Calculated properties

With r²SCAN, we obtain for ordered VW2.5Mo0.5 [Pbam] a shortest V–Mo bond length of 2.70 Å, a shortest V–W bond length of 2.70 Å, a shortest W–Mo bond length of 2.70 Å and a d_NN(W–W) of 2.70 Å.
Calculations on CdCe2Cs2S6 [C2/m] with r2SCAN+rVV10 yield a per-atom electron population of the occupied Cs(5p) states of 6.0, a Cs 5p-band center vs. VBM (occupied states) of -7.58 eV, a per-atom electron population of the occupied Ce(5d) states of 2.1, a per-atom electron population of the occupied Ce(4f) states of 1.0, a Ce 4f-band center vs. VBM (occupied states) of -0.53 eV and a per-atom electron population of the occupied Cd(4d) states of 10.
With r2SCAN+U shifted to the HSE06 gap, we obtain for O6SbUZn [P-31c] an ordinary refractive index at 589 nm of 2.11 and a n (E ∥ c, λ = 589 nm) of 2.12.
With r2SCAN+rVV10 shifted to the HSE06 gap, we obtain for Pb3Te2Cl2 [C2/m] a computed absorption onset relative to the band gap of 0.25 eV, a direct absorption onset at α = 10 μm⁻¹ of 2.18 eV and an ideal solar cell efficiency η (thickness L = 0.5 μm, direct absorption) of 24.8 %.
With r²SCAN, we obtain for MnRh4CuAl2 [P4/mmm] a Fermi-level DOS projected onto Mn 3d orbitals (per eV per Mn atom) of 0.40, a Fermi-level DOS projected onto Rh 4d orbitals (per eV per Rh atom) of 0.76, a Fermi-level DOS projected onto Cu 3d orbitals (per eV per Cu atom) of 0.32 and a Fermi-level DOS projected onto Al 3p orbitals (per eV per Al atom) of 0.15.
Calculations on Ga3IrZr3 [Cmcm] with r²SCAN yield an average Zr Bader charge of 1.42 e, an average Ir Bader charge of -1.74 e and an average Ga Bader charge of -0.84 e.
Calculations on C14H15FO3S [P-1] with r2SCAN+rVV10 yield a principal component of the electric field gradient at the sulfur site of -26.2 ×10²¹ V/m², a (V_xx − V_yy)/V_zz at the S site of 0.65, a S quadrupolar coupling constant C_Q (absolute value) of 44.0 MHz, a highest zero-field quadrupole resonance frequency of the S nuclei of 23.5 MHz, a principal component of the electric field gradient at the fluorine site of 27.4 ×10²¹ V/m² and a (V_xx − V_yy)/V_zz at the F site of 0.17.
Calculations on Sc2FeCo3 [R-3m] with r²SCAN yield a V/N of 13.9 Å³/atom.
Calculations on CrCs2I6Sr [C2/m] with r2SCAN+U+rVV10 yield a computed energy band gap of 1.18 eV.
With r²SCAN, we obtain for Co9Ta2V [P4/mmm] a L* of 83, an a* value of 2, a b* value of -1 and a colour coordinate C* (CIELAB) of 2.
Calculations on AgInY [Pnma] with r²SCAN yield a density of states at the Fermi level of 0.45 per eV per atom.
Calculations on Ca2CuN [Cmcm] with r²SCAN yield an interband part of Im ε(ω) at a photon energy of 0.5 eV of 0.76, an interband part of Im ε(ω) at a photon energy of 0.75 eV of 0.32, an interband part of Im ε(ω) at a photon energy of 1 eV of 7.1, an interband part of Im ε(ω) at a photon energy of 1.25 eV of 21, an interband part of Im ε(ω) at a photon energy of 1.5 eV of 13 and an interband part of Im ε(ω) at a photon energy of 2 eV of 9.5.
With r²SCAN, we obtain for C2SSc4 [Cmcm] a mean atoms-in-molecules (AIM) basin volume for Sc of 11.2 Å^3, a mean atoms-in-molecules (AIM) basin volume for C of 18.7 Å^3 and a mean atoms-in-molecules (AIM) basin volume for S of 25.6 Å^3.
Calculations on Ga2Ni4Zn3 [C2/m] with r²SCAN yield an unscreened Drude plasma energy of 6.06 eV, a lowest principal unscreened plasma frequency of 4.81 eV, a lowest plasmon energy ħω_pl of 15.31 eV, a localised surface plasmon Q factor (−ε_1/ε_2) for 633 nm light of 0.33, a solar absorptance α_s (opaque) of 39 % and a visible light transmission (VLT) through a 10 nm film of 37 %.
With r²SCAN, we obtain for Al4Ge4La3 [C2/m] a wavelength of the dip in reflectivity of 500 nm and a reflectivity at the dip wavelength of 48 %.
Calculations on BaCaF7Ni [P21/c] with r2SCAN+U yield a per-atom electron population of the occupied Ba(5p) states of 6.0, a Ba 5p-band center vs. VBM (occupied states) of -8.97 eV, a per-atom electron population of the occupied Ni(3d) states of 7.9, a Ni 3d-band center vs. VBM (occupied states) of -3.05 eV, a per-atom electron population of the occupied F(2p) states of 5.7 and a F 2p-band center vs. VBM (occupied states) of -2.17 eV.
Calculations on CrMo2W [P4/mmm] with r²SCAN yield a mean atoms-in-molecules (AIM) basin volume for W of 16.3 Å^3, a mean atoms-in-molecules (AIM) basin volume for Mo of 15.6 Å^3 and a mean atoms-in-molecules (AIM) basin volume for Cr of 11.7 Å^3.
With r²SCAN, we obtain for Au3InLa3Mg2 [Amm2] an In quadrupolar coupling constant C_Q (absolute value) of 117 MHz and a highest zero-field quadrupole resonance frequency of the In nuclei of 19.5 MHz.
Calculations on Al3MoZr2 [R-3m] with r²SCAN yield a Mo quadrupolar coupling constant C_Q (absolute value) of 3.23 MHz, a highest zero-field quadrupole resonance frequency of the Mo nuclei of 0.970 MHz, a principal component of the electric field gradient at the aluminum site of -3.12 ×10²¹ V/m², a (V_xx − V_yy)/V_zz at the Al site of 0.01, an Al quadrupolar coupling constant C_Q (absolute value) of 11.1 MHz and a highest zero-field quadrupole resonance frequency of the Al nuclei of 3.32 MHz.
Calculations on Au6Pd2V [C2/m] with r²SCAN yield a bulk modulus of 155 GPa.
Calculations on ZrPdPt2 [P4/mmm] with r²SCAN yield a volume-normalised absorption cross-section of a small spherical particle in water over 400–700 nm of 6.5 μm²/μm³ and a volume-normalised absorption cross-section of a small spherical particle in water over 700–1350 nm of 1.3 μm²/μm³.
With r²SCAN, we obtain for Sr8IrIn2 [C2/m] a mean atoms-in-molecules (AIM) basin volume for Sr of 26.8 Å^3, a mean atoms-in-molecules (AIM) basin volume for Ir of 63.4 Å^3 and a mean atoms-in-molecules (AIM) basin volume for In of 70.1 Å^3.
Calculations on NaLiCdTe2 [P3m1] with r2SCAN+rVV10 yield a per-atom electron population of the occupied Cd(4d) states of 10, a Cd 4d-band center vs. VBM (occupied states) of -8.35 eV, a per-atom electron population of the occupied Te(5s) states of 1.8, a Te 5s-band center vs. VBM (occupied states) of -10.32 eV, a per-atom electron population of the occupied Te(5p) states of 5.2 and a Te 5p-band center vs. VBM (occupied states) of -1.60 eV.
With HSE, we obtain for LiRhSe2 [P-3m1] a computed E_g^dir of 1.55 eV and a computed energy gap including spin-orbit interaction of 1.27 eV.
Calculations on Ag2Cl8RbV [P-1] with r2SCAN+rVV10 shifted to the HSE06 gap yield a real part of the refractive index at 589 nm with the electric field 28° off the b axis of 0.83, a refractive index at 589 nm in a direction 33° from the a axis of 1.99 and a refractive index at 589 nm at 54° to the c axis of 2.38.
Calculations on Al3FeSn2Zr3 [P-62m] with r²SCAN yield a V/N of 19.1 Å³/atom.
Calculations on Ba2BiSe4 [Pbam] with r2SCAN+rVV10 yield a Fermi-level DOS projected onto Ba 5d orbitals (per eV per Ba atom) of 0.13, a Fermi-level DOS projected onto Bi 6s orbitals (per eV per Bi atom) of 0.43, a Fermi-level DOS projected onto Bi 6p orbitals (per eV per Bi atom) of 0.067 and a Fermi-level DOS projected onto Se 4p orbitals (per eV per Se atom) of 0.93.
Calculations on AgBaFSe [P4/nmm] with r²SCAN yield a per-atom electron population of the occupied Ag(4d) states of 9.9, an Ag 4d-band center vs. VBM (occupied states) of -3.54 eV, a per-atom electron population of the occupied Ba(5p) states of 6.0, a Ba 5p-band center vs. VBM (occupied states) of -12.46 eV, a per-atom electron population of the occupied Se(4p) states of 5.1 and a Se 4p-band center vs. VBM (occupied states) of -2.16 eV.
Calculations on BC4Ca5Cl3 [Cmcm] with r²SCAN yield a mean atoms-in-molecules (AIM) basin volume for Ca of 13.6 Å^3, a mean atoms-in-molecules (AIM) basin volume for B of 5.7 Å^3, a mean atoms-in-molecules (AIM) basin volume for C of 21.3 Å^3 and a mean atoms-in-molecules (AIM) basin volume for Cl of 30.6 Å^3.
With r2SCAN+rVV10, we obtain for F18P2PbXe3 [C2/m] a principal component of the electric field gradient at the lead site of 5.55 ×10²¹ V/m² and a (V_xx − V_yy)/V_zz at the Pb site of 0.17.
Calculations on AgAuBr2Cl4Cs2 [I4/mmm] with r2SCAN+rVV10 yield a formation energy of -1.27 eV per atom.
Calculations on PtBi2S [R-3m] with HSE yield a computed energy gap including spin-orbit interaction of 0.00 eV.